Calculated properties

r²SCAN+rVV10 predicts that the reaction Si-H + H2 → Si-H + H2 of one molecule with one Si-H bond in a-SiCN:H with 21 at.% H (modeled as Si<sub>46</sub>N<sub>32</sub>C<sub>26</sub>H<sub>28</sub>) (at one 1.46 Å bond picked for a low product, with the attacked Si bonded to 1 H, 2 N and 1 C, and the leaving H to 1 Si, at the transition state) (remark: the glass is a bond-switching model; other bonds change too) has an imaginary frequency (rest of the glass fixed) of 857 cm-1, an internuclear distance r between the attacked silicon and the leaving hydrogen of 1.93 Å, a r(Si_attacked–H_mol) for the molecule's attacking atom of 1.66 Å, a distance between the molecule's attacking and transferred hydrogen atoms of 0.92 Å and a d(H_leaving–H_transferred) of 1.20 Å. r²SCAN+rVV10 predicts that the reaction Se-Se + HBr → Se-Br + H-Se of one molecule with one Se-Se bond in vitreous GeSe<sub>2</sub> (at one 2.36 Å bond picked as typical, with the attacked Se bonded to 1 Ge and 1 Se, and the leaving Se to 1 Se and 1 Ge at an angle of 101° to the bond, at the transition state) (remark: a learned potential made the glass; other bonds change too) has an imaginary frequency (rest of the glass fixed) of 77 cm-1, a Se(attacked)–Se(leaving) distance of 3.42 Å, a d(Se–Br) between the attacked atom and the Br from the molecule of 3.18 Å, a distance between the Br of the molecule and the transferred H of 2.09 Å and an internuclear distance r from the migrating H to the leaving-group Se of 1.53 Å. r²SCAN+rVV10 predicts that the reaction As-Se + NH3 → As-NH2 + H-Se of one molecule with one As-Se bond in vitreous As<sub>2</sub>Se<sub>3</sub> (at one 2.46 Å bond picked for a low transition state, with the attacked As bonded to 3 Se, and the leaving Se to 2 As at an angle of 91° to the bond, at the transition state) (remark: a learned potential made the glass) has an imaginary frequency (rest of the glass fixed) of 309 cm-1, an internuclear distance r between the attacked arsenic and the leaving selenium of 3.45 Å, a d(As–N) between the attacked atom and the N from the molecule of 1.91 Å, a distance between the N of the molecule and the transferred H of 1.63 Å and an internuclear distance r from the migrating H to the leaving-group Se of 1.58 Å.